First-principles data

r²SCAN gives the RbBaBr3 (100) surface [Pmmn, orthorhombic] (9.8 Å film) an E_vac − E_CBM of 1.74 eV.

LDA gives a two-dimensional crystal of Ga2TeS (remark: doubtful) an E_vac − E_CBM of 4.21 eV.

HISS gives tellurium at the selenium position in a sheet of Mg2SeI2 (1 in 9) an E_vac − E_CBM of 3.20 eV.

r²SCAN predicts that the In2Ga3As3Sb2 (100) surface [Imm2, orthorhombic] (6.3 Å film) has an E_vac − E_CBM of 4.48 eV.